KNa2GaH6 [Fm-3m] was studied in SG4, where its electron band mass equals 0.35 mₑ. Within rigid-ion Morse (force field), Sr4SiGeO8 [#65] is found to have a Hill-averaged shear modulus G_H of 55.94 GPa, a VRH-averaged elastic modulus E of 147.1 GPa, a highest Γ-point phonon frequency of the simulation cell of 853.5 cm-1, an excess enthalpy over a mechanical mixture of I4/mmm Sr2SiO4 and I4/mmm Sr2GeO4 of -0.624 meV per atom, a Poisson's ratio from the Hill-averaged bulk and shear moduli of 0.315 and a polycrystalline longitudinal sound velocity of 6.206 km/s. A (110) film of Y2NiZn (about 10 Å thick) was studied in hybrid DFT (HSE06), where its calculated electronic band gap equals 0.0 eV. Within PET-OMAD-S (machine-learned potential), the (100) facet of SrAu4ZnIn intermetallic [#119] (10.6 Å film) is found to have a surface energy σ of 0.9 J/m². NbMo5 intermetallic [#12] was studied in DFT (r2SCAN), where its electronic DOS in a window of about ±0.2 eV centered on the Fermi energy equals 0.498 states/eV per atom. A neutral Rh vacancy in Rh6BSn4 [P63/mmc] (44-atom cell) was studied in DFT (r2SCAN), where its largest displacement magnitude among host-lattice atoms equals 0.134 Å. Within SCAN+rVV10, the (001) facet of tantalum molybdenum oxide (Ta2MoO6) [#136] (17.0 Å film) (remark: doubtful: it includes the strain energy of another functional's geometry) is found to have a surface energy σ of 2.5 J/m². Within DFT (PBEsol), the (010) facet of ordered W0.6Mo0.4 [#69] (8.9 Å film) is found to have an E_vac − E_F of 4.9 eV. Within N12, a rhodium substitutional on aluminum in chalcopyrite AlAgTe2 (1 in 8) (remark: doubtful: it includes the strain energy of another functional's geometry) is found to have a substitution energy of 1.9 eV. TiMnO4 [Cccm] was studied in HISS, where its calculated largest eigenvalue gap in the neighborhood of the Fermi level equals 3.851 eV, its calculated gap between the highest occupied and lowest unoccupied levels equals 3.851 eV and its largest on-site spin moment equals 2.772 Bohr magnetons. Within r2SCAN+rVV10, barium nickel tin antimonide (BaNi2SnSb) [#129] is found to have a formation enthalpy of -0.5 eV per atom. A neutral Cr-on-Mg antisite in Mg2Cr3GaS8 [R-3m] (28-atom cell) was studied in hybrid DFT (HSE06) (remark: not the ground state), where its calculated gap between the highest occupied and lowest unoccupied levels equals 0.000 eV, its net spin magnetization integrated over the cell equals 22 Bohr magnetons and its largest on-site spin moment equals 3.665 Bohr magnetons.